Calculations on LuAgP2S6 in P-31c with r2SCAN+rVV10 yield a hole effective mass in the ab plane of 3.0 m₀ and a hole effective mass along the c axis of 3.4 m₀.
With r2SCAN+U, we obtain for HgFeHF6 in #1 a hole eff. mass (23° from [1−10]) of 2.5 m₀, a hole eff. mass (20° from [101]) of 3.7 m₀ and a hole eff. mass (13° from [11−1]) of 16 m₀.